First-principles data

A sheet of NiCl2 (on the lattice of ZnCl2) was studied in PBEsol, where its minimum optical phonon frequency ω_min at the Γ point (imaginary modes negative) equals 168.8 cm⁻¹.

Within PBE+D3(BJ), ordered WS1.25Se0.75 [Pm] (Pm-type order, 45% pairs of dissimilar atoms) is found to have a theoretical energy gap of 0.86 eV.

BaCaTi2O6 [Pmm2] was studied in MACE-MPA-0 (machine-learned potential) (remark: doubtful: it relaxed to a cell whose proportions differ from the given one's by over 8%), where its atomic volume equals 13.2 Å3/atom.

Within HSE06, trigonal GST-225 (under biaxial strain of -2% in the (0001) plane) is found to have a theoretical direct gap Eg,dir of 0.510 eV. Measurements on unstrained Ge2Sb2Te5 (hexagonal, P-3m1) find an optical gap of 0.5 eV.